Within r2SCAN+DMFT at 600 K with a fixed double counting, CaDy3Mn4B16 in No. 6 (double counting: fixed, bands: r2scan, kelvin: 600) is found to have a resistivity change with the assumed scattering rate scaled by 0.1 of 40 % and an electronic contribution to the thermal conductivity of the paramagnetic phase at 600 K (DMFT) of 4.9 W/mK.
Within HSE06 with spin-orbit coupling, SnGeTeSe in No. 160 is found to have a difference between the direct and fundamental band gaps (HSE06+SOC) of 0.06 eV and a HSE06 band gap reduction due to spin-orbit coupling of 0.08 eV.
Within r2SCAN+rVV10, CdAl2SiN4 in No. 7 is found to have an enthalpy of formation of -1.18 eV per atom.
Within r²SCAN, Cr4RuC4 in No. 160 is found to have a compression modulus of 275 GPa.
Within HSE, Zr3TiNb4O12N4 in No. 8 (remark: without LO-TO splitting) is found to have a maximum zone-center phonon frequency (no LO-TO splitting) of 918 1/cm.
NaMg4V3O12 in No. 122 was studied in r²SCAN, where its calculated band gap equals 3.69 eV.
Within r2SCAN's bands fitted to HSE06's (with spin-orbit coupling), MgAs2Te4 in R-3m (temperature: 300, bands: hse06, carriers: electrons, doping: 19) is found to have an E_g used (HSE06+SOC) of 0.66 eV.
Within r2SCANh, NaCaBiTi3O3F12 in Cc (remark: without LO-TO splitting) is found to have a maximum zone-center phonon frequency (no LO-TO splitting) of 943 1/cm.
Within r2SCAN+rVV10, a (210) slab of Tl2SiTe4 in No. 62 is found to have a surface formation energy of 0.37 J/m^2.
stannite-type Cu2ZnSiTe4 (temperature: 900, bands: hse06, carriers: electrons, doping: 19) was studied in perturbation theory (r2SCAN), where its high-frequency dielectric constant used as input to AMSET equals 11.2.
Within r²SCAN, Ta3SbS6 in No. 182 is found to have an enthalpy of formation of -1.03 eV per atom.
Within r2SCAN+rVV10, a (100) slab of zinc silicon diarsenide (ZnSiAs2) in No. 115 (remark: may be polar) is found to have a surface formation energy of 0.94 J/m^2.